DFT results

At the HSE level, Mn_Ga in gallium phosphide (charge 0, spin 2, about C3v symmetry, nucleus: P with 3 Ga at 2.35 to 2.37 Å and 1 Mn at 2.42 Å, 2.42 Å from the atom with the most spin) (remark: rough, as it's sensitive to the k-mesh; the isotropic part lacks core polarization) shows a smallest-magnitude principal value of the ³¹P hyperfine tensor of -2.94 MHz, a ³¹P hyperfine parameter Ayy (principal value of intermediate magnitude) of -2.94 MHz and a strongest principal phosphorus-31 hyperfine coupling of -60.4 MHz.